Simulation summary

low-density amorphous InGaZnO₄ (5.53 g/cm³), O atom (bonded to 1 Ga and 2 Zn; 3.05 Å from the defect) at interstitial H (charge +1; as a hydroxyl; nearest metals Ga at 2.4 Å, In at 2.7 Å, Ga at 2.8 Å, Zn at 2.9 Å and In at 3.5 Å) by DFT-r2SCAN (remark: such values missed their lab check; a learned potential made the glass) -> ¹⁷O C_Q 5.65 MHz, asymmetry η_Q of the quadrupole coupling tensor 0.20